Q: What does r²SCAN give for interstitial H in a stack of monoclinic HfO2(001) between TiN(111) electrodes (2.8 Å inside the electrode from interface 1, 6.3×10¹³ per cm²) (remark: one site in one model; not checked against measurements)?
A: The formation energy at the metal gate Fermi level, chemical potential from H2 molecules is 2.28 eV.

Q: What does r²SCAN give for the N_O substitutional defect in the Mo(110)/m-HfO2(010)/Mo(110) heterostructure (in monoclinic HfO2, 7.1 Å from the outermost electrode layer at interface 1, site with 3 Hf nearest neighbours, areal density 9.4×10¹³ cm⁻²) (remark: one site in one model; not checked against measurements)?
A: The formation energy at the Fermi energy of the electrode, using N2 and O2 molecules as chemical potential references is 3.48 eV.

Q: What does GGA-PBEsol give for substitutional Ti on the Zr site in the TiN(111)/orthorhombic Hf0.5Zr0.5O2/TiN(111) stack with 5.6 extra O atoms per nm² (3.0 Å from the outermost electrode plane at interface 2, site bonded to 6 O, 6.3×10¹³ cm⁻²) (remark: one site in one model; not checked against measurements)?
A: The defect formation energy with EF at the electrode Fermi level, relative to bulk hcp Ti and hcp Zr is 1.20 eV.

Q: What does r²SCAN give for interstitial Cl in a stack of monoclinic HfO2(001) between Ti3AlC(001) electrodes (1.9 Å from the electrode's outer plane at interface 1, 7.5×10¹³ per cm²) (remark: one site in one model; not checked against measurements)?
A: The formation energy at the metal gate Fermi level, chemical potential from Cl2 molecules is -1.33 eV.